Calculated properties

We ran TASK on an interstitial H atom near the interface of a Si<sub>4</sub>O<sub>5</sub>N<sub>2</sub> layer on Si(001) (interface 1, 5.5 Å deep in Si, 2 bonded Si neighbours when charged +1, 1 when charged -1) (remark: one site in one model; a metastable level in HSE06; its depth differs with its charge; the same calculation in HSE06 missed its lab check) and found that its Fermi energy relative to the Si VBM at which charge states 0 and -1 are equally stable is 0.66 eV.

When a regular Si-Si bond with added H and OH near the interface of nitrided SiO2 on Si(001) (at a depth of 1.2 Å in the Si from interface 1) is calculated with r2SCAN (remark: one site in one model; one charge is only metastable; a lower structure may be missing; includes a wider rearrangement of the stack; the same calculation in HSE06 missed its lab check), the Fermi energy relative to the Si VBM at which charge states +2 and 0 are equally stable is -0.82 eV and the Fermi energy relative to the Si VBM at which charge states +1 and 0 are equally stable is -2.35 eV.

We ran TASK on interstitial H near the interfaces of HfO<sub>2</sub> over SiO<sub>2</sub> on Si(110) (1.7 Å into the amorphous SiO2 from interface 4, the lower (110) face of Si against SiO2, bonded to 1 O at charge +1, bonded to 2 Hf at charge -1) (remark: one site in one model; one charge is only metastable; the H stays a proton, with its electrons on the stack's own atoms; a charge may be bound only by the small cell; the same calculation in HSE06 missed its lab check) and found that its Fermi energy relative to the Si VBM at which charge states +1 and 0 are equally stable is 1.35 eV.